Computed values

ordered Ga0.5In0.5N (P4/mmm, #123), on the lattice of ScInN2 by WC -> density of states at the Fermi level 0.183 states/eV per atom, mean magnitude of the group velocity on the Fermi surface 2.731 10⁵ m/s
CoNiSi4 (R-3m), +1.5% uniaxial strain along [11-20], other dimensions held by optB88-vdW -> density of states at the Fermi level 0.213 states/eV per atom
ordered Hg3P0.5As1.5 (R-3m, #166), on the lattice of Cd6PAs3 by PBEsol -> density of states at the Fermi level 0.442 states/eV per atom
Zr3C (R-3c), on the lattice of Zr3O by r2SCAN -> density of states at the Fermi level 0.808 states/eV per atom
Ba2TiPbO6 (P4/mmm, #123) by PBE -> density of states at the Fermi level 0.023 states/eV per atom, arithmetic mean of the Voigt and Reuss shear moduli 77.94 GPa, isotropic Young's modulus in the Voigt–Reuss–Hill (VRH) scheme 192.9 GPa, c11 230.6 GPa, c12 72.78 GPa, c13 68.06 GPa
ordered TiSeS0.5Te0.5 (P3m1, #156), at 8 GPa by PBE+D3(BJ) -> density of states at the Fermi level 0.787 states/eV per atom
tetragonal BaNi2As2 (I4/mmm, #139), +2% uniaxial strain along [001] by r2SCAN -> density of states at the Fermi level 0.747 states/eV per atom
LiAg3 (P63/mmc, #194) by PBEsol -> density of states at the Fermi level 0.317 states/eV per atom
WReO6, ultrathin sheet by revPBE -> density of states at the Fermi level 0.225 states/eV per atom
TaMoS4 (P-6m2, #187), at 0.5 GPa by PBE+D3(BJ) -> density of states at the Fermi level 0.412 states/eV per atom
Pb2TiVS6 (Pmm2), +0.8% biaxial strain in the (001) plane by LDA -> density of states at the Fermi level 0.329 states/eV per atom, electron spin polarization in an energy window around E_F 73.42 %, maximum local spin moment 0.687 Bohr magnetons, strain energy per atom 0.436 meV per atom, mean in-plane stress (negative in compression) 0.422 GPa
Ca2TiRuO6 (I4/m, #87), on the lattice of Sr2TiRuO6 by PBE -> density of states at the Fermi level 0.271 states/eV per atom, electron spin polarization in an energy window around E_F -100 %, maximum local spin moment 1.079 Bohr magnetons
Hf3Zr2N5 (C2/m), -2.4% uniaxial strain along [001] by PBE -> density of states at the Fermi level 0.294 states/eV per atom, strain energy per atom 10.11 meV per atom, uniaxial stress (tension positive) -11.68 GPa
NiS (nickel(II) sulfide) (Fm-3m, #225) by revPBE -> density of states at the Fermi level 0.731 states/eV per atom, mean magnitude of the group velocity on the Fermi surface 6.356 10⁵ m/s
PtNi3Ge4 (Pm, #6), +3% biaxial strain in the (001) plane by vdW-DF-cx -> density of states at the Fermi level 0.307 states/eV per atom
ZrPbS (P4/nmm, #129), -4.5% biaxial strain in the (001) plane by r2SCAN+rVV10 -> density of states at the Fermi level 0.367 states/eV per atom
rock-salt ZrN (Fm-3m) by LDA -> density of states at the Fermi level 0.322 states/eV per atom, mean magnitude of the group velocity on the Fermi surface 10.55 10⁵ m/s
GaAl7 (R-3m) by LDA -> density of states at the Fermi level 0.426 states/eV per atom
Al2PBi (R-3m, #166), +2.4% biaxial strain in the (0001) plane by PBE -> density of states at the Fermi level 0.415 states/eV per atom, mean magnitude of the group velocity on the Fermi surface 9.303 10⁵ m/s
TaWCN (Cm, #8) by LDA -> density of states at the Fermi level 0.099 states/eV per atom
LaCuO2 (P3m1, #156) by PBE -> density of states at the Fermi level 0.163 states/eV per atom, mean magnitude of the group velocity on the Fermi surface 1.631 10⁵ m/s
TaMoS2Se2 (P3m1, #156), at 6 GPa by r2SCAN+rVV10 -> density of states at the Fermi level 0.493 states/eV per atom
WVN2 (P3m1, #156) by PBEsol -> density of states at the Fermi level 0.352 states/eV per atom
A15 trimolybdenum silicide by PBE (remark: doubtful) -> density of states at the Fermi level 0.514 states/eV per atom